DFT results

MgTa4Ir5 (P4/mmm)
functional: DFT-r2SCAN
heat of formation: -0.62 eV atom⁻¹